DFT results

LAK gives Ag2CdSiSe4 in Pmn21 (remark: doubtful: it includes the strain energy of another functional's geometry) a formation energy of -0.5 eV per atom.

DFT (PBEsol) gives Ba2ScAsO6 in Fm-3m (remark: without LO-TO splitting) a highest-frequency Γ mode without LO–TO splitting of 711 cm-1.